C18H10Cl4N2 in P-1, triclinic | r²SCAN+rVV10 | splitting of the top two valence bands: 0.00 eV
C8H10N2OS in P-1, triclinic | r²SCAN+rVV10 | splitting of the top two valence bands: 0.15 eV
BaZrS3 in Cc | r²SCAN+rVV10 | splitting of the top two valence bands: 0.01 eV
RbK2Br3 in P-3m1 | r²SCAN+rVV10 | splitting of the top two valence bands: 0.00 eV
K6AgBr5 in C2/m | r²SCAN+rVV10 | splitting of the top two valence bands: 2.18 eV
C15H10BBrF2N2 in P-1, triclinic | r²SCAN+rVV10 | splitting of the top two valence bands: 0.03 eV
GaVO4 in C2/m | r²SCAN | splitting of the top two valence bands: 0.02 eV
C10H16ClCuN4S2 in C2/c, monoclinic | r²SCAN+rVV10 | splitting of the top two valence bands: 0.00 eV
CuK2CsO2 in Pnnm, orthorhombic | r²SCAN | splitting of the top two valence bands: 0.00 eV
C19H16N2O2S in P-1, triclinic | r²SCAN+rVV10 | splitting of the top two valence bands: 0.11 eV
CaPbMgO4 in Imma | r²SCAN | splitting of the top two valence bands: 0.22 eV
C16H10BrNO3 in P-1 | r²SCAN+rVV10 | splitting of the top two valence bands: 0.11 eV
C32H16Cl2N8Sn in P-1 | r²SCAN+rVV10 | splitting of the top two valence bands: 1.09 eV
Cd2LaNaO4 in I4/mmm, tetragonal | r²SCAN | splitting of the top two valence bands: 0.00 eV
CsH3 in Cmcm, orthorhombic | r²SCAN | splitting of the top two valence bands: 0.00 eV
Li2ZnSiSe4 in Pc | r²SCAN | splitting of the top two valence bands: 0.02 eV